Computed values

r²SCAN predicts that the (100) surface of ZrO2 [P42/nmc] (10.8 Å film) has an electron affinity of 2.1 eV. Experiment gives ZrO2 (phase not stated) an electron affinity of 2.07 eV.
GGA-PBEsol predicts that the chalcopyrite CuInSe₂ (110) surface [I4̄2d, no. 122] (4.1 Å slab) has an electron affinity of 4.0 eV. When CuInSe2 (I-42d) is measured, the electron affinity is 4.58 eV.
DFT-LDA gives the chalcopyrite CuGaSe₂ (110) surface [I4̄2d, no. 122] (6.0 Å slab) an electron affinity of 4.8 eV. As measured, CuGaSe2 (I-42d) has an electron affinity of 4 eV.
PBE+D4 predicts that substitutional selenium on the sulfur site in a sheet of SiS₂ (on 1 of 24 sublattice sites) has an electron affinity of 3.9 eV.
RPBE predicts that a sheet of hexagonal ZrSSe [P6₃mc, no. 186] (2-layer-thick film) (remark: doubtful) has an electron affinity of 5.6 eV.
HSE predicts that the monoclinic GeSi₂N₄ (010) surface [P2₁/m, no. 11] (4.4 Å slab) has an electron affinity of 4.9 eV.
HSE06@PBE predicts that a (110) film of Si2N2O (about 14 Å thick, with As for the outermost N) has an electron affinity of 4.4 eV.
r²SCAN gives the rhombohedral MgGeN₂ (112̄0) surface [R3m, no. 160] (6.4 Å slab) an electron affinity of 3.9 eV.
DFT-LDA gives a sheet of Ga2TeSe [R3m] (3 layers) (remark: doubtful) an electron affinity of 4.1 eV.
PBE+D4 predicts that the (110) surface of B2 KCl [Pm-3m] (16.3 Å film) has an electron affinity of 1.3 eV. In experiments on KCl (Fm-3m), the electron affinity is 0.4 eV.
GGA-PBEsol predicts that substitutional gallium on the indium site in a sheet of InSe (on 1 of 16 sublattice sites) has an electron affinity of 3.7 eV.
vdW-DF2 predicts that the trigonal Sc₃C₂F (112̄0) surface [P3̄m1, no. 164] (5.0 Å slab) has an electron affinity of 2.9 eV.